Simulation summary

r2SCAN run on Ti2W [P-3m1] finished: mean atomic volume = 16 Å³/atom
r2SCAN run on tetragonal PtGa₅ [I4/mcm] finished: bulk elastic modulus = 99 GPa
r2SCAN run on monoclinic GaSiPN₄ [Cc] finished: modulus of elasticity in shear = 122 GPa, Young's modulus = 307 GPa
PBEsol run on (010)-oriented orthorhombic Fr₂GeO₃ surface [Cmce] finished: specific surface energy = 0.1 J/m2
r2SCAN run on orthorhombic In₂MoO₆ [Pbcn] finished: magnetization M = 0.0 Bohr magnetons per atom
r2SCAN+rVV10 run on (110)-oriented tetragonal InGaAl₂Sb₄ surface [P4̄2m] finished: specific surface energy = 0.7 J/m2
r2SCAN run on tetragonal SmNiBC [P4/nmm] (remark: 4f levels left out) finished: computed E_g = 0.0 eV
r2SCAN+rVV10 run on trigonal B₃AsSe₂ [P3̄m1] finished: magnetization M = 0.0 Bohr magnetons per atom
r2SCAN+D4 run on trigonal HfIr₃Te₂ [P3̄m1] finished: formation energy per atom = -0.1 eV/atom
HSE06 run on SnGeO4 [Cmmm] finished: computed minimum vertical gap between the valence and conduction bands = 2.97 eV
HSE06 run on monoclinic Sr₃BiGaHf₄Ge₃O₂₀ [C2] finished: computed band gap with SOC = 4.55 eV
HSE06 run on bixbyite indium(III) oxide [Ia3̄] finished: computed E_g = 2.6 eV [experimental value: optical gap = 3.7 eV]
r2SCAN, for one domain at 0 K run on tetragonal Zr₃GeO₈ [I4̄2m] finished: magnitude of the longitudinal piezoelectric coefficient d_33 along c = 0.0 pC/N
r2SCAN+rVV10 run on tetragonal CuAuGaAlTe₄ [I4̄], temperature: 300 finished: κ_ph ∥ c (300 K, BTE, r2SCAN) = 1.26 W/m·K
r2SCAN+rVV10 run on (0001)-oriented rhombohedral WMo₃Se₂S₆ surface [R3m] finished: specific surface energy = 0.2 J/m2
r2SCAN+U run on triclinic Li₁₅Cu₉Ti₈Ge₄O₃₆ [P1̄] finished: ε_s = 18
r2SCAN run on MnAg3 [I4/mmm], (114) surface finished: WF = 4.4 eV
r2SCAN run on orthorhombic YTa₂NbO₆ [Cmcm] finished: mass density = 8.35 g/cm3, decomposition energy ΔE_d (compound minus competing phases) = 38 meV per atom, atomisation energy per atom = 7.33 eV/atom
Boltzmann equation in PET-MAD, on a structure that the potential relaxed and DFT didn't run on orthorhombic RbGaSb₄ [Pnma], temperature: 300 finished: mean LTC at 300 K (phonon Boltzmann equation, machine-learned force field) = 1.27 W/m·K, lattice thermal conductivity (LTC) along the highest-LTC direction, MLFF-based BTE, 300 K = 2.52 W/m·K, lowest directional lattice thermal conductivity at 300 K from the Boltzmann transport equation with a machine-learning interatomic potential = 0.58 W/m·K, MLIP-based Boltzmann-transport lattice thermal conductivity anisotropy (highest/lowest direction) at 300 K = 4.34, orientation-averaged phonon thermal conductivity at 300 K excluding phonon-isotope scattering (BTE with MLIP force constants) = 1.28 W/m·K, phonon ⟨Γ/ω⟩ at 300 K (MLIP, BTE) = 1.40 %
r2SCAN+rVV10 run on half-Heusler HfIrBi finished: formation energy per atom = -0.7 eV/atom
r2SCAN+rVV10 run on (010)-oriented monoclinic Ag₂Bi₄WO₁₀ surface [Pc] finished: specific surface energy = 1.0 J/m2
r2SCAN+U run on monoclinic Lu₂CrSbO₇ [C2/c], temperature: 300 finished: four-phonon scattering fraction for heat-carrying modes at 300 K from the Boltzmann transport equation with r2SCAN+U = 18.2 %, phonon mean free path at 50% cumulative lattice thermal conductivity at 300 K (BTE, r2SCAN+U) = 71.4 nm
r2SCAN+rVV10 run on chalcopyrite cadmium germanium arsenide [I4̄2d] finished: formation energy per atom = -0.1 eV/atom [experimental value: formation enthalpy = -64.8 kJ/mol]
r2SCAN+U run on CoAlO3 [R-3], temperature: 300, grain: 20 finished: r2SCAN+U Boltzmann-transport lattice thermal conductivity κ_l along the highest-κ direction at 300 K = 44.77 W/m·K, directionally averaged isotopically pure lattice thermal conductivity κ_lat at 300 K from the Boltzmann transport equation with r²SCAN+U = 44.23 W/m·K, four-phonon scattering fraction for heat-carrying modes at 300 K from the Boltzmann transport equation with r2SCAN+U = 2.0 %, phonon mean free path at 50% cumulative lattice thermal conductivity at 300 K (BTE, r2SCAN+U) = 86.1 nm, κ_L along a at 300 K (BTE, r2SCAN+U) = 44.77 W/m·K, b-axis lattice thermal conductivity κ_l at T = 300 K from Boltzmann transport theory at the r²SCAN+U level = 44.77 W/m·K